Simulation summary

| crystal | space group | functional | result |
|---|---|---|---|
| K4MgO3 | Cc, #9 | r2SCAN+rVV10 | volume 21 Å3/atom |
| TiZn16Sn7Si8P32 | P-4, #81 | r2SCANh | formation energy -0.4 eV/atom |
| B2AsP(010) | Pna21, #33 | r2SCAN+rVV10 | surface energy σ 1.7 J/m2 |
| KSc5S6 | P-3m1, #164 | r2SCAN | volume 19 Å3/atom |